DFT results

rev-vdW-DF2 gives Ti(C₆H₆) adsorbed on the Si-terminated C54-TiSi₂(111) surface precovered with 17.6 Si atoms/nm² (lateral cell area: 1.82 nm²) (remark: the surface itself rearranges; the layer rearranges into a lower form than its reference; an adsorbed state may be short-lived; the layer is metastable) a d(Ti_ads–Si_surf), shortest of 2.49 Å, a longest titanium-carbon bond length in the adsorbate of 2.41 Å and a d_max(C-C) within the adsorbate of 1.42 Å.

rev-vdW-DF2 gives Ti(CH3NCH2) adsorbed on Si-terminated TiSi(210) (axes b < c < a) a d(Ti_ads–Si_surf), shortest of 2.43 Å, a shortest Ti(adsorbate)–Ti(surface) bond length of 2.88 Å, a d(N_ads–Ti_surf), shortest of 2.15 Å, a longest titanium-carbon bond length in the adsorbate of 2.55 Å, a longest carbon-hydrogen bond length in the adsorbate of 1.15 Å and an internal Ti-N bond length of the adsorbate of 2.04 Å.